Computed values

| formula | space group | method | remark | me* [m0] |
|---|---|---|---|---|
| KBaBi | F-43m, cubic | r²SCAN | - | 0.21 |
| CsTlIn2Cl4 | P2/m | BLYP | doubtful | 0.52 |
| HfSnPtSe6 | R3, rhombohedral | HSE06+D3(BJ) | - | 1.22 |
| ScSbO3 | C2/m, monoclinic | GGA-PBEsol | - | 0.80 |
| Be4SeO3 | P-43m, cubic | r²SCAN | - | 0.44 |
| Pt2S2ClF3 | P1, triclinic | rVV10 | doubtful | 0.91 |
| Sc3In3Ga2N8 | P2/m, monoclinic | r²SCAN | - | 0.22 |
| Cd2AlAsN4 | Pmn21, orthorhombic | r²SCAN | - | 0.19 |
| NaBiSeTe | R3m, rhombohedral | HSE | - | 0.17 |
| Pb3Ge2S3Se2 | R3m, rhombohedral | r²SCAN | - | 0.23 |
| ZrTiPt2Si2 | P-4m2, tetragonal | LAK | - | 0.57 |
| LuAg2GaS4 | I-4, tetragonal | MS-B86bl | - | 0.28 |
| Pb4Zn2S3Se3 | P3m1, trigonal | DFT-LDA | - | 0.55 |
| AlAsSe3 | C2/m, monoclinic | rVV10 | - | 0.27 |
| NaGaGeSe4 | I-4, tetragonal | SCAN | - | 0.35 |
| Sn3GeSi10 | R3m, rhombohedral | r²SCAN | doubtful: the gap is so narrow that the bands may be inverted | 0.31 |
| Ca2TeI2 | R-3m, rhombohedral | AK13 | - | 0.93 |
| Sc2InAl2N5 | C2/m, monoclinic | HISS | - | 0.52 |
| Au2ZnSnS3Se | P1, triclinic | r²SCAN | - | 0.54 |
| CsRb2InBr4 | P2/m | TASK | - | 0.91 |
| Cs3RbCu2P2 | Pm, monoclinic | vdW-DF2 | - | 0.27 |
| B5N4P | I-4, tetragonal | LAK | doubtful | 0.38 |
| Mg3HgS4 | P-43m, cubic | DFT-LDA | - | 0.20 |
| VNO | I41md | r2SCAN+rVV10 | - | 0.46 |
| Sr3S2Se | P-3m1 | AM05 | - | 0.38 |
| CuMn2InTe4 | I-42m, tetragonal | GGA-PBEsol | - | 0.65 |
| MnAlSn | I4mm, tetragonal | LDA+SOC | doubtful: the gap is so narrow that the bands may be inverted | 0.94 |
| BeHgS2 | Pmn21, orthorhombic | r²SCAN | - | 0.24 |
| Zn3AsCl2I | Pm, monoclinic | PBEsol+D3(BJ) | - | 0.19 |
| InGa4AlN6 | P3m1 | GGA-PBEsol | - | 0.16 |
| RbRhO2 | R-3m, rhombohedral | GGA-PBEsol | doubtful: two programs disagree under PBEsol | 1.64 |
| Be2HgZn3Te6 | P3m1, trigonal | r²SCAN | - | 0.14 |